DFT results

LAK on r2SCAN geometries run on amorphous InGaZnO4, In atom (neighbours O at 2.08, 2.18, 2.23, 2.28 and 2.33 Å; nearest metal Zn at 3.03 Å; 2.13 Å from the defect) with the most spin in its sphere at an O vacancy (charge +1; the missing O was bonded to 2 In and 2 Zn; nearest metals Zn at 1.9 Å, In at 2.1 Å, In at 2.4 Å, Ga at 3.0 Å and Zn at 3.4 Å) (remark: not checked against measurements; a learned potential made the glass; it may ionize in a larger cell; the isotropic part lacks core polarization; this form is never the stable one in HSE06) finished: isotropic hyperfine constant A_iso of ¹¹⁵In = 1799 MHz, ¹¹⁵In hyperfine interaction along the principal axis of weakest coupling = 1729 MHz, principal hyperfine parameter A_ii of ¹¹⁵In (second largest in magnitude) = 1731 MHz, largest-magnitude eigenvalue of the In-115 hyperfine matrix = 1937 MHz